r2SCAN predicts that Mg₂Cd₅STe₆ (Cm, monoclinic) (-1% [010] uniaxial strain) has a V/N of 33.0 A^3/atom.
MS-B86bl predicts that Hf₃Zr₃PtSb₂ (P-62m, hexagonal) (biaxially strained by -1% in the (0001) plane) has a V/N of 21.2 A^3/atom.